According to DFT-HSE06, Tl2Cu2GeTe4 [Fmm2, #42] has a computed minimum vertical gap between the valence and conduction bands of 0.72 eV and a computed band gap with SOC of 0.43 eV.